Within ωB97M-V/SMD//B3LYP-D4 with 12 explicit outer waters, [Zn(C6H5O2)(H2O)4]+ in water (octahedral, singlet, ligand bound by 1 phenolic O and 1 phenolic OH, protonated at coordinated phenolic O; ligand, in any protonation state: catecholate) is found to have a total IAO charge on the outer water molecules of 0.30 e.
Within ωB97M-V/SMD//B3LYP-D4 with 12 explicit outer waters, aqueous [WO2(C3H3O4)(OH)(H2O)] (octahedral, singlet, ligand bound by 2 carboxyl O, protonated at carboxyl O; ligand, in any protonation state: malonate) is found to have a total IAO charge on the outer water molecules of 0.17 e.
Within ωB97M-V/SMD//B3LYP-D4 with 12 explicit outer waters, aqueous [Ce(C5H7O2)(H2O)6]²⁺ (dodecahedral, doublet, ligand bound by 2 carbonyl O; ligand, in any protonation state: acetylacetonate) is found to have a total IAO charge on the outer water molecules of 0.39 e.
Within ωB97M-V/SMD//B3LYP-D4 with 12 explicit outer waters, [YF(H2O)7]²⁺(aq) (dodecahedral ligand environment, total spin 0) is found to have a total IAO charge on the outer water molecules of 0.49 e.
[Ga(C2H4NO2)(H2O)4]²⁺(aq) (octahedral, singlet, ligand bound by 1 O on N and 1 carbonyl O, protonated at amide N; ligand, in any protonation state: acetohydroxamate) was studied in ωB97M-V/SMD//B3LYP-D4 with 12 explicit outer waters, where its total IAO charge on the outer water molecules equals 0.59 e.
[Cr(SO4)(H2O)5]+ in water (octahedral, quartet, ligand bound by 1 sulfuryl O; ligand, in any protonation state: sulfate) was studied in ωB97M-V/SMD//B3LYP-D4 with 12 explicit outer waters (remark: a structure keeps a stray imaginary mode), where its total IAO charge on the outer water molecules equals 0.60 e.
Within ωB97M-V/SMD//B3LYP-D4 with 12 explicit outer waters, [Cr(HO2)2(H2O)4]+ in water (octahedral, quartet, ligand bound by 2 O, protonated at O ×2; ligand, in any protonation state: peroxide) is found to have a total IAO charge on the outer water molecules of 0.39 e.
Within ωB97M-V/SMD//B3LYP-D4 with 12 explicit outer waters, ZrCl(H2O)7³⁺ (aq) (dodecahedral ligand environment, total spin 0) is found to have a total IAO charge on the outer water molecules of 1.06 e.
Within ωB97M-V/SMD//B3LYP-D4 with 12 explicit outer waters, aqueous [VF4(H2O)2] (octahedral, doublet) is found to have a total IAO charge on the outer water molecules of 0.28 e.
[Hg(NH3)3(H2O)2]²⁺(aq) (five-coordinate TBP, S = 0) was studied in ωB97M-V/SMD//B3LYP-D4 with 12 explicit outer waters, where its total IAO charge on the outer water molecules equals 0.26 e.
Within ωB97M-V/SMD//B3LYP-D4 with 12 explicit outer waters, PbF2(OH)⁻ (aq) (three-coordinate pyramidal, singlet) is found to have a total IAO charge on the outer water molecules of -0.47 e.
Within ωB97M-V/SMD//B3LYP-D4 with 12 explicit outer waters, [InF(OH)(H2O)4]+ in water (oct., spin mult. 1) is found to have a total IAO charge on the outer water molecules of 0.42 e.
the [Cu(C4H5NO4)(H2O)3] species in an aqueous medium (octahedral, doublet, ligand bound by 1 amine N and 2 carboxyl O; ligand, in any protonation state: iminodiacetate) was studied in ωB97M-V/SMD//B3LYP-D4 with 12 explicit outer waters, where its total IAO charge on the outer water molecules equals -0.09 e.
[SnF4(OH)2]2- in aqueous media (oct., spin mult. 1) was studied in ωB97M-V/SMD//B3LYP-D4 with 12 explicit outer waters, where its total IAO charge on the outer water molecules equals -0.45 e.
Within ωB97M-V/SMD//B3LYP-D4 with 12 explicit outer waters, [Co(C4H4NO2)(H2O)5]+ in water (octahedral, quartet, ligand bound by 1 amide N; ligand, in any protonation state: succinimidate) is found to have a total IAO charge on the outer water molecules of 0.32 e.
[Mn(C6H5N3)(H2O)5]²⁺(aq) (octahedral, sextet, ligand bound by 1 ring N, protonated at ring N; ligand, in any protonation state: benzotriazole) was studied in ωB97M-V/SMD//B3LYP-D4 with 12 explicit outer waters, where its total IAO charge on the outer water molecules equals 0.46 e.